Calculated properties

[DFT-PBEsol] GaBP2 (space group P-4m2), +1% uniaxial strain along [001]: strain energy = 0.892 meV per atom, uniaxial stress σ (positive in tension) = 1.898 GPa
[DFT-r2SCAN] ZrSe (space group P4/nmm), on the lattice of ZrS (remark: doubtful): average Fermi velocity = 4.289 10⁵ m/s
[PET-OMAD-S (machine-learned potential)] NbMoPd (space group P4/nmm): lowest optical-branch frequency at the BZ center (negative for an imaginary mode) = 90.36 cm-1
[PBEsol+SOC] Ni-Li-Cu compound Ni4LiCu (space group P2/m, no. 10): density of states within about 0.4 eV of the Fermi energy = 1.244 states/eV per atom, maximum local spin moment = 0.417 μB, max. abs. orbital moment on a single atom = 0.042 μB
[r2SCAN+D4] potassium magnesium antimonide (KMg4Sb3) (space group R-3m, no. 166): hole conductivity effective mass (directional harmonic mean) = 0.313 m_0
[DFT-PBEsol] GeMgO6Sc2 (space group R-3, no. 148): zero-frequency electronic refractive index (directional average) = 2.072, ne − no = -0.073
[r2SCAN+D3(BJ)] C2F6O3 (space group P-1, no. 2), at 4.5 GPa (remark: without LO-TO splitting): ω_max(Γ) = 1300 cm-1
[PET-OMAD-S (machine-learned potential)] InGa2Al3As6 (space group Pmm2): isotropic average of the lattice thermal conductivity tensor at 300 K = 14.37 W/(m·K), directionally averaged lattice thermal conductivity at 300 K without isotope scattering = 14.44 W/(m·K)
[DFT-r2SCAN] lithium cobalt gallium oxide (LiCo2GaO4) (space group I-42m, no. 121): lowest optical-branch frequency at the BZ center (negative for an imaginary mode) = 163.0 cm-1
[DFT-HSE06] SrCaCdTeO6 (space group Cm): lowest optical-branch frequency at the BZ center (negative for an imaginary mode) = 46.18 cm-1
[OFR2] yttrium nickel boride (YNiB2) (space group Amm2, no. 38), at 2 GPa: density of states within about 0.2 eV of the Fermi energy = 0.634 states/eV per atom, average Fermi velocity = 2.676 10⁵ m/s
[DFT-PBEsol] Ta-Sn compound Ta5Sn (space group Cmmm, no. 65): density of states within about 0.2 eV of the Fermi energy = 0.718 states/eV per atom, G_Hill = 67.17 GPa, aggregate Young's modulus Y (VRH) = 180.8 GPa, polarization-averaged intraband plasma energy = 3.667 eV, direction-averaged ρλ = 14.82 10⁻¹⁶ Ω m², Hill-averaged Poisson ratio = 0.346
[RS-DDH] KSrRhF6 (space group P312), +1.5% biaxial strain in the (11-20) plane: theoretical band gap Eg = 7.36 eV
[r2SCAN+D3(BJ)] F3O3Rb3W (space group R3, no. 146) (remark: without LO-TO splitting): ω_max(Γ) = 923 cm-1
[DFT-r2SCAN] BaCsRbS4Th (space group P2/m, no. 10): lowest optical-branch frequency at the BZ center (negative for an imaginary mode) = 44.58 cm-1
[DFT-HSE06] lead aluminum tantalum oxide (Pb2AlTaO6) (space group R-3, no. 148): theoretical lowest direct band-gap energy E_dir = 3.752 eV, hole conductivity effective mass (directional harmonic mean) = 0.435 m_0, G_Hill = 99.76 GPa, aggregate Young's modulus Y (VRH) = 254.9 GPa, elastic stiffness coefficient c11 = 335.6 GPa, elastic stiffness coefficient c12 = 125.9 GPa
[DFT-HSE06] F6RuSb (space group R-3, no. 148) (remark: doubtful: it relaxed to a cell whose proportions differ from the given one's by over 8%): heat of formation = -2.04 eV per atom
[HSE12] barium nickel phosphide (BaNi2P2) (space group I4/mmm, no. 139) (remark: doubtful: it relaxed to a cell whose proportions differ from the given one's by over 8%): atomic volume = 18.5 Å³ per atom
[RS-DDH] Ca2SnO4 (space group Pbam), at 6 GPa: theoretical lowest direct band-gap energy E_dir = 5.718 eV; vs expt.: Ca2SnO4 (Pbam) at ambient pressure: band gap 5.05 eV
[DFT-PBEsol] hafnium tantalum carbide (HfTa2C3) (space group Immm, no. 71): Debye temperature from elastic constants = 586.0 K
[DFT-r2SCAN] As2BGa (space group P3m1, no. 156), +2.4% biaxial strain in the (0001) plane, other dimensions held: mean nearest-neighbour (NN) spacing = 2.212 angstrom, d_min(B–first shell) = 2.098 angstrom, longest B bond length in the first coordination shell = 2.273 angstrom
[BEEF-vdW] Ru-Pt compound Ru5Pt3 (space group Amm2, no. 38): atomic volume = 14.6 Å³ per atom
[PBEsol+SOC] CdCu2S2Se2V (space group Fmm2, no. 42): density of states within about 0.2 eV of the Fermi energy = 0.371 states/eV per atom, maximum local spin moment = 1.140 μB, max. abs. orbital moment on a single atom = 0.025 μB
[DFT-r2SCAN] hafnium manganese phosphide (HfMn3P2) (space group I4mm, no. 107), on the lattice of HfTi3P2 (remark: without LO-TO splitting): ω_max(Γ) = 308 cm-1
[DFT-r2SCAN] ordered Hf0.25Zr0.75O2 (space group Pm, no. 6): total (electronic + ionic) dielectric constant = 27.5
[Stillinger-Weber (force field)] wurtzite SZn (space group P63mc, no. 186): lowest optical-branch frequency at the BZ center (negative for an imaginary mode) = 84.93 cm-1
[PET-MAD-S 1.6+D3(BJ) (machine-learned potential)] 3R-MoSe2 (space group R3m), +1.5% uniaxial strain along [1-100]: atomic volume = 20.8 Å³ per atom
[rVV10+SOC] C5Si3Zr2 (space group Imm2, no. 44): density of states within about 0.2 eV of the Fermi energy = 0.111 states/eV per atom
[DFT-r2SCAN] ordered Mg0.25Cd0.75Te (space group Pmm2, no. 25): lowest optical-branch frequency at the BZ center (negative for an imaginary mode) = 33.77 cm-1, mean electronic dielectric constant ε∞ = 6.711, zero-frequency electronic refractive index (directional average) = 2.591
[DFT-r2SCAN] O6PtSrTe (space group P312, no. 149), -4.5% biaxial strain in the (0001) plane, other dimensions held (remark: without LO-TO splitting): ω_max(Γ) = 729 cm-1
[PBEsol+DMFT] magnesium cadmium vanadium oxide (MgCdVO4) (space group Cm, no. 8): maximum long-time d-shell magnetic moment in the paramagnetic phase = 1.016 μB, maximum instantaneous local moment of a d shell = 1.551 μB
[DFT-HSE06] Cr-Ni compound CrNi4 (space group I4/m, no. 87): atomic volume = 10.4 Å³ per atom